First-principles data

r²SCAN ΔSCF on r²SCAN+rVV10 geometries gives a surface O atom (bonded to Si, and to W of the adsorbate; 0.4 Å below the adsorbate-free surface's top heavy atom) beside the adsorbed product of the step O-H* + WCl5 → O-WCl4* + HCl on α-cristobalite SiO2(101) surface with 4.9 single silanol groups per nm² (θ = 0.61 nm⁻²) (remark: its lab check passed, but had no case like this; the product may have lower forms) a core-level O 1s binding energy (from the vacuum level of the adsorbate-free surface, calibrated to one measured line) of 538.72 eV, a core-level O 1s binding-energy shift (relative to the substrate's own line) of 0.74 eV, an initial-state part of the O 1s shift (relative to the substrate's own line) of 1.85 eV and a final-state (screening) part of the O 1s shift (relative to the substrate's own line) of -1.11 eV.